{"formula": "originally adsorbate-free Ge(100) with buckled dimer rows in p(2×2) order, with 3.1 H nm⁻² added by adsorption", "case": "reaction H(g) → H(surface), 1.28 nm² surface cell", "xc": "HSE06//r²SCAN+rVV10", "remark": "r2SCAN+rVV10 missed its lab check on metals", "cumulative average reaction energy up to this coverage, starting from zero [eV]": -2.87}
{"formula": "P42/nmc tetragonal ZrO₂ containing 6.25% silicon on the metal sites", "case": "polar-phase (111) in-plane lattice, ε_∥ = +3%, this phase in its lowest-energy epitaxial orientation, single quasirandom Zr₃₀Si₂O₆₄ supercell", "xc": "PBEsol", "remark": "not checked against measurements; the tetragonal cell is distorted, and is tetragonal only on average", "shortest axis of the pseudocubic unit cell [Å]": 5.082, "intermediate pseudocubic lattice constant [Å]": 5.164, "pseudocubic long-axis length [Å]": 5.227}
{"formula": "the aqueous equilibrium [Ru(OH)3(H2O)3] ⇌ [Ru(OH)4(H2O)2]⁻ + H⁺", "xc": "LC-ωPBE-D3(BJ)/SMD//B3LYP-D4 with no outer waters and a literature proton hydration energy", "remark": "the same calculation in ωB97M-V/SMD missed its lab check; the method's mean absolute error on like measurements is 4.1 log units", "pKa (25 °C)": 13.3}
{"formula": "diamond cubic Si", "sg": "Fd-3m", "case": "interstitial Ca, in its lowest form at each charge", "xc": "r2SCAN", "V_rel (q = +1, E_F = VBM) [Å³]": 21.8, "relaxation volume ΔV_rel of the +1 charge state, Fermi energy at the conduction band edge [Å³]": 19.0, "sensitivity of the defect formation energy to biaxial tensile strain in the (001) plane, charge state +1, electron chemical potential at the VBM [meV/%]": -167, "strain sensitivity of the defect formation energy under [110] uniaxial tensile stress, signed minimum over orientations (q = +1, Fermi level at VBM) [meV/%]": -80, "strain coefficient of the formation energy (tension positive) for uniaxial loading along [110] with free lateral relaxation, most positive over orientations, charge +1, Fermi level at E_V [meV/%]": -77}
{"formula": "IGZO", "sg": "P2/m", "case": "Hf–Zn complex (Hf_In–Zn_Ga), chemically ordered cations, lowest-energy relaxed structure in each charge state", "xc": "HSEsol", "remark": "not checked against measurements", "V_rel (q = +1, E_F = VBM) [Å³]": 3.5, "relaxation volume ΔV_rel of the +1 charge state, Fermi energy at the conduction band edge [Å³]": 7.2}
{"formula": "gas-phase dissociation RhMe2⁺ → RhMe⁺ + CH3", "xc": "ωB97M-V//ωB97X-D3(BJ)", "remark": "not checked against measurements; a ground state's spin is unsure", "D(0 K) [eV]": 1.98}
{"formula": "gaseous ZrCl3I", "case": "name: trichloroiodozirconium", "xc": "r²SCAN-D4//ωB97X-D3(BJ)", "vertical IP [eV]": 10.00}
{"formula": "CuAl", "sg": "C2/m", "case": "Al antisite on the Cu site (Al_Cu), Wyckoff position 2a of Cu, monoclinic cell with β = 125°", "xc": "RPBE + dilute-defect thermodynamics", "remark": "not checked against measurements", "effective defect formation energy in the stoichiometric compound at low temperature [eV]": 0.43}
{"formula": "interstitial O in amorphous In-Zn-O with an In/Zn atomic ratio of 1/2", "case": "site optimized at q = 0 to a peroxide unit, with Zn neighbors 2.04, 2.05 and 2.11 Å from one O and 2.01 and 2.02 Å from the other", "xc": "HSE06 (relaxed in HSE06)", "remark": "a learned potential made the glass; not checked against measurements, and a related check on crystals missed; one site in one model", "charge-state transition level (0/−) under the CBM [eV]": -0.10, "charge-state transition level (−/2−) under the CBM [eV]": 0.60, "charge-state transition level (0/2−) referenced to the VBM [eV]": 1.82, "acceptor ionization energy (0/−) [eV]": 2.17, "charge-state transition level (−/2−) referenced to the VBM [eV]": 1.47}
{"formula": "a-InGaZnO (In:Ga:Zn = 2:1:1)", "case": "In atom (bonded to 5 O; 3.66 Å from the defect) at interstitial H (charge +1; as a hydroxyl; nearest metals In at 2.6 Å, Ga at 2.6 Å, In at 2.7 Å, Ga at 2.8 Å and In at 2.8 Å)", "xc": "HSE06 on r²SCAN geometries", "remark": "such values missed their lab check, which had only other elements; a learned potential made the glass", "¹¹⁵In nuclear quadrupole coupling constant (C_Q) [MHz]": -135}
{"formula": "TiN(100) slab, initially bare, with F surface coverage of 11.2 atoms per square nanometre", "case": "removal of one surface atom as NF3(g), 0.71 nm² surface cell", "xc": "rev-vdW-DF2//r²SCAN+rVV10", "remark": "not checked against measurements; an upper bound; the slab may be too thin", "removal energy at the easiest site found, with any ligands taken from the surface [eV]": 12.20}
{"formula": "perovskite SrTiO₃ with 1 Ti replaced by In and 1 O by F in a supercell of 4 formula units", "case": "lowest-energy configuration found, zero stress, space group P1, pseudocubic axes with a ≤ b ≤ c", "xc": "PBEsol on r²SCAN+rVV10 geometries", "remark": "not checked against measurements", "average Born effective charge of Sr along the a axis [e]": 2.46, "mean Born charge of strontium in the b direction [e]": 2.58, "mean Born effective charge Z*_cc of Sr [e]": 2.57, "average Born effective charge of Ti along the a axis [e]": 6.55, "mean Born charge of titanium in the b direction [e]": 5.63, "mean Born effective charge Z*_cc of Ti [e]": 6.02}
{"formula": "amorphous WO₃ with 4.1 OH/nm² (model of the native oxide on W)", "case": "full inhibitor layer of bis(dimethylamino)dimethylsilane (bound by SiMe2(NMe2)2 + 2 H* → SiC4H13N* + C2H7N), surface cell area 1.46 nm², 2.0 molecules nm⁻²", "xc": "HSE06-D3(BJ)//r²SCAN+rVV10", "remark": "r2SCAN+rVV10 missed its lab check on layers' densities and losses; one patch of a glass that a learned potential made; the first product reacted further", "mean ΔE_r per molecule [eV]": -1.34, "ΔE_rxn for re-adsorbing the most weakly bound molecule [eV]": -0.78}
{"formula": "surface reaction CH₂CHCH(a) → CHCHCH(a) + H(a) on the Si termination of hexagonal MoSi₂(101̄1)", "xc": "optB88-vdW//rev-vdW-DF2", "remark": "the same calculation in rev-vdW-DF2 missed its lab check", "E_TS − E_IS, with the adsorbed reactant as initial state [eV]": 0.62}
{"formula": "Cl-atom loss on electron ionization of gaseous CClBr₃ (products: CBr₃⁺ + Cl + 2 e⁻)", "xc": "CCSD(T)//ωB97X-D3(BJ)", "thermochemical onset at 0 K [eV]": 10.72}
{"formula": "glassy SiO₂", "case": "reaction Si-O + HF → Si-F + H-O of one molecule with one Si-O bond, a single typical 1.63 Å bond between the attacked Si (bound to 4 O) and the leaving O (bound to 2 Si, bond angle 126°)", "xc": "r²SCAN on r²SCAN+rVV10 geometries", "remark": "not checked against measurements; a learned potential made the glass", "ΔE(free molecule + empty glass → pre-reaction complex) [eV]": -0.32}
{"formula": "first transition state for Si-O bond cleavage by F⁻ in the SiO₂ cluster model Si(OH)₃-OSi(OH)F₂ in water", "case": "3 further explicit waters, etchant at 1 mol/L, associative path; at this point: Si-F forms", "xc": "B3LYP-D4/C-PCM", "Si–O distance to the leaving group [Å]": 1.664, "imaginary frequency magnitude [cm-1]": 179, "Si···F distance for the bond being formed [Å]": 2.301, "angle between the incoming and leaving groups at the reaction center [deg]": 175}
{"formula": "reaction step from Al(CH₃)₂* and MoOCl₄* to Al(CH₃)₂Cl* and MoOCl₃* on the Mo(111) facet", "xc": "rev-vdW-DF2", "remark": "a reactant or product has no intact minimum", "molybdenum-chlorine distance in the activated complex (bond being broken) [Å]": 2.75, "TS Al···Cl distance (bond formation) [Å]": 2.62, "TS imaginary mode frequency with a frozen slab (absolute value) [cm-1]": 119, "Bader charge on the adsorbate in the transition state (net) [e]": -1.94}
{"formula": "P42/nmc-phase ZrO₂ whose cation sites are 9.38% Ca and whose O sites are 4.69% vacant, the vacancies compensating the dopant", "case": "no applied stress, one SQS realization with cell contents Zr₂₉Ca₃O₆₁", "xc": "r2SCAN", "remark": "not checked against measurements", "shortest axis of the pseudocubic unit cell [Å]": 5.117, "intermediate pseudocubic lattice constant [Å]": 5.137, "pseudocubic long-axis length [Å]": 5.172}
{"formula": "body-centered cubic tungsten", "case": "substitutional Y impurity (Y_W)", "xc": "PBEsol", "remark": "this method missed its lab check", "relaxation volume [Å³]": 6.2, "biaxial strain coefficient of the formation energy, (110) plane, tensile strain positive [meV/%]": -147, "strain coefficient of the formation energy for uniaxial stress along [100], tension positive [meV/%]": -56}
{"formula": "isolated neutral Ne–Mn atom pair", "case": "lowest-energy state found, classical scattering from the repulsive branch, as a function of c.m. collision energy", "xc": "scalar-relativistic CCSD(T)", "remark": "not checked against measurements", "elastic momentum-transfer cross section Q_m at 100 eV [Å²]": 2.61, "elastic momentum-transfer cross section Q_m at 300 eV [Å²]": 1.38, "elastic momentum-transfer cross section Q_m at 1000 eV [Å²]": 0.657, "elastic momentum-transfer cross section Q_m at 3000 eV [Å²]": 0.296}
{"formula": "polar o-phase (Pca21) Hf₀.₅Zr₀.₅O₂ (101) film with 8 layers of metal ions and vacuum on both sides", "case": "clean slab, polar axis along c, alternating Hf/Zr layers, in-plane lattice constants optimized, areas and face polarity labels taken from the as-cut slab", "xc": "r²SCAN on r²SCAN+rVV10 geometries", "remark": "not checked against measurements; the film left that phase as it relaxed, and what it became depends on the search", "surface excess energy per unit area relative to the parent crystal, averaged over both sides [J m⁻²]": 1.206, "energy difference E − E_m (m: bulk monoclinic P21/c phase) [meV per cation]": 400.9, "ΔE_vac (P+ surface minus P− surface) [eV]": 0.20}
{"formula": "gaseous ZnHI", "case": "name: hydridoiodozinc", "xc": "ωB97X-D3(BJ)", "Hirshfeld charge on Zn [e]": 0.39, "Hirshfeld charge on H [e]": -0.14, "Hirshfeld charge on I [e]": -0.25}
{"formula": "free-standing monolayer 1H-MoS2 with a 21.8° tilt boundary of pentagons and heptagons, with S-S bonds", "case": "120 atoms per periodic cell of the layer", "xc": "r²SCAN+rVV10", "remark": "the cell has a second, opposite boundary", "highest occupied eigenvalue aligned to the vacuum level [eV]": -5.43, "LUMO energy relative to the vacuum level [eV]": -5.31}
{"formula": "diffusion of the Si vacancy along the coincidence interface of tetragonal WSi2(110) with Ta-terminated WC-type TaN(0001)", "case": "4:9 lattice match, 0.2° rotation, strains of 3.1% and 2.3% in TaN", "xc": "r2SCAN", "remark": "this method missed its lab check; an idealized interface", "diffusion barrier along [1̄11] [eV]": 1.09, "activation energy for in-plane migration normal to [1̄11] [eV]": 1.36, "lowest activation energy for migration along the boundary minus that in the bulk [eV]": 0.41, "migration barrier in the easiest direction minus the bulk's, plus the segregation energy [eV]": -0.99}
{"formula": "a-InGaZnO (In:Ga:Zn = 5:1:6)", "case": "O atom (bonded to 2 In and 1 Ga; 3.86 Å from the defect) at an O vacancy holding one H (charge -1; as H on metal; the missing O was bonded to 1 In, 1 Ga and 1 Zn; nearest metals Ga at 1.8 Å, Zn at 2.1 Å, In at 2.7 Å, In at 3.0 Å and Zn at 3.0 Å)", "xc": "r2SCAN", "remark": "not checked against measurements; a learned potential made the glass; it may ionize in a larger cell; metals trap two of the electrons, and in HSE06 such forms are almost never as stable as charge +1; includes a lasting rearrangement of the glass; without the cell's charged background, about 0.2 eV higher per unit of positive charge; with the core hole its sign may differ", "O 1s binding energy shift in the initial-state approximation, relative to the O mean in the pristine film [eV]": 0.19, "initial-state O 1s core-level shift (CLS) from the same atom's binding energy in the pristine structure [eV]": -0.06}
{"formula": "model of the nitrided Si(001)–SiO₂ interface", "case": "Si atom (bonded to 3 O at 1.61 to 1.62 Å and 1 S at 2.10 Å; bonded to the added S; 1.7 Å into the amorphous SiO2 from the interface) at an N dangling bond (backed by two Si) with S in place of the N (charge 0; 2.1 Å into the amorphous SiO2 from the interface) in a stack", "xc": "r²SCAN ΔSCF on HSE06 geometries", "remark": "atoms' shifts narrowly missed their lab check; one small model of the interface; the frozen core made Si's shifts 12% too large in test molecules; includes this model's interface dipole", "Si 2p BE shift (zero at the mean line inside defect-free Si) [eV]": 3.53}
{"formula": "a free-standing (110) film of 4 cation layers cut from tetragonal (P42/nmc) ZrO2", "case": "indexed on a 3.6 × 3.6 × 5.2 Å cell, bare, held to its symmetry", "xc": "one-shot HSE06 on r²SCAN+rVV10 orbitals and geometries", "remark": "not checked against measurements", "energy of the parent bulk crystal relative to the bulk monoclinic (P21/c) phase [meV per cation]": 96.6}
{"formula": "amorphous ternary oxide containing indium and zinc in a mole ratio of 2 to 1", "case": "In atom (bonded to 5 O; 2.52 Å from the defect) at interstitial H (charge -1; as a hydroxyl; nearest metals In at 2.3 Å, Zn at 2.3 Å, In at 2.4 Å, In at 2.5 Å and In at 2.9 Å)", "xc": "r2SCAN", "remark": "such values missed their lab check, which had only other elements; a learned potential made the glass; it may ionize in a larger cell; metals trap two of the electrons, and in HSE06 such forms are almost never as stable as charge +1; includes a lasting rearrangement of the glass", "¹¹⁵In nuclear quadrupole coupling constant (C_Q) [MHz]": -202, "asymmetry η_Q of the quadrupole coupling tensor": 0.47}
{"formula": "otherwise H-passivated 4H-SiC(0001) surface with bilayer-high steps", "case": "reaction SiHCl3(g) → SiCl3* + H* (dissociative adsorption; SiCl3 goes to the C atom and H to the Si atom) at an atom of a step's edge and the lower terrace's nearest (bare C and bare Si), 2.62 nm² surface cell", "xc": "r²SCAN+rVV10", "d(Si–C) at the TS (bond formed) [Å]": 3.23, "d(H–Si) at the TS (bond formed) [Å]": 2.13, "R(Si-H) in the transition-state geometry, bond broken [Å]": 1.54, "lower-bound estimate of the transition structure's imaginary frequency [cm-1]": 114}
{"formula": "gaseous O3", "case": "name: ozone", "xc": "B2GP-PLYP-D3(BJ)//ωB97X-D3(BJ)", "remark": "not checked against measurements", "vertical EA [eV]": 2.46, "vertical detachment energy of the anion [eV]": 2.81}
{"formula": "unsupported (1̄11) nanosheet comprising 5 cationic layers of m-HfO₂ (P21/c)", "case": "pristine surfaces, 2D lattice optimized, areas of the initial as-cut cell", "xc": "r²SCAN+rVV10", "remark": "not checked against measurements", "avg. bond length (cation layer no. 1 from the surface, top/bottom avg.) [Å]": 2.100, "avg. bond length (cation layer no. 2 from the surface, top/bottom avg.) [Å]": 2.119, "avg. bond length (cation layer no. 3 from the surface, top/bottom avg.) [Å]": 2.119}